DFT results

| Crystal | Space group | System | Theory | Density of states within about 0.2 eV of the Fermi level [states/eV per atom] | Spin polarisation near the Fermi level [%] | Largest spin moment on one atom [μB] |
|---|---|---|---|---|---|---|
| Ru-Ir-Co compound Ru4IrCo | P3m1, #156 | uniaxial [11-20] strain of -0.8% | LDA | 0.900 | -3.18 | 1.095 |